Simulation summary

Formula, Symmetry, System, Method, Remark, Surface energy [J/m^2]
BiPdS, P213, (100) surface, DFT (r2SCAN), -, 0.52
intermetallic LiGa(111) surface, "Fd3̄m, No. 227", -, DFT (r2SCAN), -, 0.59
barium strontium calcium oxide (Ba₁₁Sr₄CaO₁₆), "I4/mmm, No. 139", (100) face, DFT (r2SCAN), -, 0.42
barium scandium oxide (Ba₃Sc₄O₉), "R3̄, No. 148", (101̄7) face, DFT (r2SCAN), -, 1.12
intermetallic Ta₃Sn(111) surface, "Pm3̄n, No. 223", -, r2SCAN+rVV10, -, 2.44
intermetallic Nb₂W₃Mo₄(110) surface, "I4/mmm, No. 139", -, DFT (r2SCAN), -, 3.08
chalcopyrite silver indium selenide(211) surface, -, -, DFT (r2SCAN), -, 0.44
Bi2TeSe6, C2/m, (101) surface, r2SCAN+D4, perhaps lowered by a distortion, 0.18
nickel arsenide (Ni₂As), "Cmc2₁, No. 36", "(130) face, no spin", DFT (r2SCAN), -, 1.28
Mg₃Te₂Se(010) surface, "Cmc2₁, No. 36", -, r2SCAN+rVV10, -, 0.48
intermetallic Mn₂Fe₅Al(112̄6) surface, "R3̄m, No. 166", -, DFT (r2SCAN), -, 2.12
intermetallic BaIn(001) surface, "Cmcm, No. 63", -, DFT (r2SCAN), -, 0.52
ruthenium aluminum germanide (Ru₃Al₂Ge), "Cmmm, No. 65", (100) face, DFT (r2SCAN), -, 2.18
BiAsO4, I41/amd, (100) surface, DFT (r2SCAN), -, 0.41
Ti10GeSb6, P-31m, (11-20) surface, DFT (r2SCAN), -, 1.21
Ba8Bi4O17, Cm, (001) surface, DFT (r2SCAN), may be polar, 0.81
scandium zirconium silicide (Sc₃Zr₂Si₃), "P6₃/mcm, No. 193", (0001) face, DFT (r2SCAN), -, 1.55
MgPTe₃(001) surface, "C2/m, No. 12", -, r2SCAN+rVV10, -, 0.13
β-lithium aluminide(110) surface, "Fd3̄m, No. 227", -, DFT (r2SCAN), -, 0.81
intermetallic La₂Pd₄Al₃(101̄) surface, "C2/m, No. 12", -, DFT (r2SCAN), perhaps lowered by a distortion, 0.82
Mn3Fe, Pmmm, (100) surface, DFT (r2SCAN), -, 1.79
Ba₂₄TiSi₇O₄₀(110) surface, "I4̄m2, No. 119", -, DFT (r2SCAN), -, 0.79
intermetallic Mg₆CdIn(101̄0) surface, "P6̄m2, No. 187", -, DFT (r2SCAN), -, 0.66
Hg₂CdSeS₂(010) surface, "Cmc2₁, No. 36", -, DFT (r2SCAN), perhaps lowered by a distortion, 0.24
Ag₈Mg₁₆InGa₇Te₃₂(211) surface, "I4̄2m, No. 121", -, DFT (r2SCAN), -, 0.43
niobium platinum silicide (NbPtSi), "Pnma, No. 62", (112) face, DFT (r2SCAN), -, 1.98
intermetallic Sc₅Rh₂In₄(100) surface, "Pbam, No. 55", -, DFT (r2SCAN), -, 1.32
Na₃BrCl₂(101̄2) surface, "P3̄m1, No. 164", -, DFT (r2SCAN), -, 0.18
NaBi₃O₄I₂(100) surface, "Amm2, No. 38", -, DFT (r2SCAN), -, 0.55
antifluorite dicalcium stannide(110) surface, -, -, r2SCAN+rVV10, -, 0.74
strontium gallium oxide (Sr₅Ga₆O₁₄), "P2₁/c, No. 14", (001) face, DFT (r2SCAN), -, 1.07
Ag₄CdGe₂S₇(111̄) surface, "Cc, No. 9", -, DFT (r2SCAN), -, 0.29